DFT results

HISS gives interstitial H near the interface of Al2O3 on In-terminated InP(001) (0.5 Å into the amorphous Al2O3 from interface 2, the lower cation-terminated (001) face of InP against Al2O3, bonded to 1 O at charge +1) (remark: one site in one model; shallow levels aren't counted; includes a wider rearrangement of the stack) a lowest-energy charge state over the entire InP bandgap of 1 e.